Within DFT-PBE, CoCu2Au3In6 (space group P2/m) is found to have an avg. distance from Co to its 10 NNs of 2.770 Å and an avg. distance from Cu to its 10 NNs of 2.824 Å.